Computed values

trigonal Al3Cu2 [P-3m1, trigonal]; TASK (remark: not checked against measurements); ballistic-limit conductance per cross-sectional area, current crossing the (0001) plane 0.522 ×10¹⁵ S/m²; ballistic-limit conductance per cross-sectional area, current crossing the (10-10) plane 0.549 ×10¹⁵ S/m²; ballistic-limit conductance per cross-sectional area, current crossing the (11-20) plane 0.538 ×10¹⁵ S/m²; ballistic-limit conductance per cross-sectional area, current crossing the (10-11) plane 0.540 ×10¹⁵ S/m²; orientation-averaged ballistic conductance per unit area 0.521 ×10¹⁵ S/m²
C15 Al2Ca [Fd-3m]; DFT-r2SCAN (remark: not checked against measurements); ballistic-limit conductance per cross-sectional area, current crossing the (001) plane 0.650 ×10¹⁵ S/m²; ballistic-limit conductance per cross-sectional area, current crossing the (110) plane 0.642 ×10¹⁵ S/m²; ballistic-limit conductance per cross-sectional area, current crossing the (111) plane 0.599 ×10¹⁵ S/m²; orientation-averaged ballistic conductance per unit area 0.641 ×10¹⁵ S/m²
α-Al11La3, r2SCAN structure, axes a < b < c; DFT-PBEsol; ballistic-limit conductance per cross-sectional area, current crossing the (001) plane 0.306 ×10¹⁵ S/m²; ballistic-limit conductance per cross-sectional area, current crossing the (100) plane 0.302 ×10¹⁵ S/m²; ballistic-limit conductance per cross-sectional area, current crossing the (010) plane 0.312 ×10¹⁵ S/m²; ballistic-limit conductance per cross-sectional area, current crossing the (110) plane 0.305 ×10¹⁵ S/m²; ballistic-limit conductance per cross-sectional area, current crossing the (101) plane 0.302 ×10¹⁵ S/m²; ballistic-limit conductance per cross-sectional area, current crossing the (011) plane 0.317 ×10¹⁵ S/m²
orthorhombic AlMgSi [Pnma, orthorhombic], r2SCAN structure, axes b < a < c; DFT-HSE06; ballistic-limit conductance per cross-sectional area, current crossing the (111) plane 0.562 ×10¹⁵ S/m²
orthorhombic Cd3Lu [Cmcm, orthorhombic], r2SCAN structure, axes c < a < b; LAK; ballistic-limit conductance per cross-sectional area, current crossing the (001) plane 0.577 ×10¹⁵ S/m²; ballistic-limit conductance per cross-sectional area, current crossing the (100) plane 0.383 ×10¹⁵ S/m²; ballistic-limit conductance per cross-sectional area, current crossing the (010) plane 0.445 ×10¹⁵ S/m²; ballistic-limit conductance per cross-sectional area, current crossing the (110) plane 0.394 ×10¹⁵ S/m²; ballistic-limit conductance per cross-sectional area, current crossing the (101) plane 0.537 ×10¹⁵ S/m²; ballistic-limit conductance per cross-sectional area, current crossing the (011) plane 0.566 ×10¹⁵ S/m²
tetragonal B2CLuNi2 [I4/mmm, tetragonal], r2SCAN structure; DFT-PBEsol; ballistic-limit conductance per cross-sectional area, current crossing the (001) plane 0.718 ×10¹⁵ S/m²; ballistic-limit conductance per cross-sectional area, current crossing the (100) plane 0.727 ×10¹⁵ S/m²; ballistic-limit conductance per cross-sectional area, current crossing the (110) plane 0.789 ×10¹⁵ S/m²; ballistic-limit conductance per cross-sectional area, current crossing the (101) plane 0.740 ×10¹⁵ S/m²; ballistic-limit conductance per cross-sectional area, current crossing the (111) plane 0.784 ×10¹⁵ S/m²
orthorhombic InLu2Ni2 [Cmmm, orthorhombic], r2SCAN structure, axes c < a < b; LAK; ballistic-limit conductance per cross-sectional area, current crossing the (111) plane 0.686 ×10¹⁵ S/m²
rock-salt TiC [Fm-3m]; RPBE (remark: not checked against measurements); ballistic-limit conductance per cross-sectional area, current crossing the (001) plane 0.302 ×10¹⁵ S/m²; ballistic-limit conductance per cross-sectional area, current crossing the (110) plane 0.318 ×10¹⁵ S/m²; ballistic-limit conductance per cross-sectional area, current crossing the (111) plane 0.330 ×10¹⁵ S/m²; orientation-averaged ballistic conductance per unit area 0.320 ×10¹⁵ S/m²
YPtAs [P63/mmc], r2SCAN structure; DFT-PBEsol; ballistic-limit conductance per cross-sectional area, current crossing the (0001) plane 0.317 ×10¹⁵ S/m²; ballistic-limit conductance per cross-sectional area, current crossing the (10-10) plane 0.197 ×10¹⁵ S/m²; ballistic-limit conductance per cross-sectional area, current crossing the (11-20) plane 0.191 ×10¹⁵ S/m²; ballistic-limit conductance per cross-sectional area, current crossing the (10-11) plane 0.212 ×10¹⁵ S/m²
Lu3NiGa5 [P-62m], r2SCAN structure; DFT-r2SCAN; ballistic-limit conductance per cross-sectional area, current crossing the (0001) plane 0.263 ×10¹⁵ S/m²; ballistic-limit conductance per cross-sectional area, current crossing the (10-10) plane 0.251 ×10¹⁵ S/m²; ballistic-limit conductance per cross-sectional area, current crossing the (11-20) plane 0.245 ×10¹⁵ S/m²; ballistic-limit conductance per cross-sectional area, current crossing the (10-11) plane 0.277 ×10¹⁵ S/m²
LaOs2Si2 [I4/mmm]; RPBE (remark: not checked against measurements); ballistic-limit conductance per cross-sectional area, current crossing the (001) plane 0.629 ×10¹⁵ S/m²; ballistic-limit conductance per cross-sectional area, current crossing the (100) plane 0.408 ×10¹⁵ S/m²; ballistic-limit conductance per cross-sectional area, current crossing the (110) plane 0.413 ×10¹⁵ S/m²; ballistic-limit conductance per cross-sectional area, current crossing the (101) plane 0.456 ×10¹⁵ S/m²; ballistic-limit conductance per cross-sectional area, current crossing the (111) plane 0.420 ×10¹⁵ S/m²; orientation-averaged ballistic conductance per unit area 0.494 ×10¹⁵ S/m²
hcp Re [P63/mmc], r2SCAN structure; DFT-r2SCAN (remark: the lattice has imaginary phonons at 295 K in one or more functionals); ballistic-limit conductance per cross-sectional area, current crossing the (0001) plane 1.51 ×10¹⁵ S/m²; ballistic-limit conductance per cross-sectional area, current crossing the (10-10) plane 1.11 ×10¹⁵ S/m²; ballistic-limit conductance per cross-sectional area, current crossing the (11-20) plane 1.11 ×10¹⁵ S/m²; ballistic-limit conductance per cross-sectional area, current crossing the (10-11) plane 1.21 ×10¹⁵ S/m²